magnesium tin nitride (MgSnN2) in P3m1 by DFT (PBEsol) -> second-order elastic constant C44 48.16 GPa
PtPbCSn in P3m1 by MACE-MPA-0 (machine-learned potential) -> second-order elastic constant C44 7.64 GPa, Poisson's ratio from the Hill-averaged bulk and shear moduli 0.380, longitudinal sound velocity v_l (polycrystalline) 2.891 km s⁻¹, S-wave velocity of the polycrystalline material 1.274 km s⁻¹, elastic Debye temperature θ_D 153.9 K
Na2TaNbO6 in R3 by MACE-MPA-0 (machine-learned potential) -> second-order elastic constant C44 26.38 GPa, Poisson's ratio from the Hill-averaged bulk and shear moduli 0.275, longitudinal sound velocity v_l (polycrystalline) 4.998 km s⁻¹, S-wave velocity of the polycrystalline material 2.786 km s⁻¹, elastic Debye temperature θ_D 388.4 K
Li4AgInSn2 in R-3m by PET-OMat-S (machine-learned potential) -> second-order elastic constant C44 12.33 GPa